Computed values

Task: estimate the GGA-PBE result for the (010) Mo$_{3}$TiCN surface (Imm2) (8.5 Å film).
Answer: density of states within about 0.2 eV of the Fermi level 0.700 states/eV per atom

Q: What does AM05 give for the (10$\bar{1}$0) face of HfN (hafnium(III) nitride) (P6$_{3}$/mmc) (13.6 Å film)?
A: The density of states within about 0.2 eV of the Fermi level is 0.332 states/eV per atom.

Q: What does GGA-PBE give for BaSrCuO3 (Imm2)?
A: The density of states within about 0.2 eV of the Fermi level is 0.114 states/eV per atom.

Q: What does rVV10 give for the (001) face of NiSi (nickel monosilicide) (Pmmn) (9.4 Å film)?
A: The density of states within about 0.2 eV of the Fermi level is 0.447 states/eV per atom.